{"compound": "InBAl2As4", "space_group": "Pm", "system": "-1.6% uniaxial strain along [100]", "method": "DFT (LDA)", "remark": "doubtful", "conduction-band effective mass [m₀]": 0.26}
{"compound": "monoclinic Pb2Si3C5", "space_group": "Cm, #8", "system": "using the Sn2Si3C5 cell parameters", "method": "PBE0@PBE", "computed band gap [eV]": 2.31}
{"compound": "PtTe2", "space_group": "P-3m1", "method": "DFT (PBEsol)", "density of states within about 0.2 eV of the Fermi energy [states/eV per atom]": 0.425}
{"compound": "Ti3N2O3", "space_group": "Cmc21", "system": "+1.6% biaxial strain in the (001) plane", "method": "SCAN", "remark": "doubtful", "conduction-band effective mass [m₀]": 1.66}
{"compound": "pyrochlore Pb2Nb2O7", "system": "-2.4% biaxial strain in (001), no Poisson relaxation", "method": "HSE06@PBE", "computed smallest direct gap [eV]": 2.477}
{"compound": "W4S5Se3", "space_group": "P3m1", "method": "PBE+D3(BJ)", "volume per atom [Å³/atom]": 18.3}
{"compound": "monoclinic TaNb3C4", "space_group": "C2/m, #12", "method": "DFT (r2SCAN)", "volume per atom [Å³/atom]": 11.2}
{"compound": "cubic perovskite BiAlO3", "space_group": "Pm-3m", "system": "started as R-3m", "method": "DFT (PBEsol)", "ΔEf [eV per atom]": -2.15}